First-principles data

SevenNet-0 (machine-learned potential) gives RbAlO2 (Pna21) a formation enthalpy of -2.57 eV atom⁻¹.

DFT-PBEsol predicts that a two-dimensional crystal of Al4P3N has a formation enthalpy of -0.10 eV atom⁻¹.